Simulation summary

According to MACE-MPA-0 (machine-learned potential), Mn7Ni (#47) has a bulk modulus B of 112 GPa.
According to SOGGA, Cd5HgSe4Te2 (P3m1) has a bulk modulus B of 49 GPa.
According to PET-OMAD-S (machine-learned potential), Na4HClBr2 (#10) has a bulk modulus B of 22 GPa.
At the MACE-MPA-0 (machine-learned potential) level, TiMnFePt (#47) (remark: doubtful: it relaxed to a cell whose proportions differ from the given one's by over 8%) shows a bulk modulus B of 170 GPa.